Simulation summary

wurtzite GaN doped with 33.3% Gd on the cation sites, ε = -3% (biaxial), (0001) film, Ga₃₂Gd₁₆N₄₈ SQS supercell, collective wurtzite-to-wurtzite inversion via the layered-hexagonal geometry; r2SCAN; switched charge density along c divided by two (P_s) 121.6 μC/cm2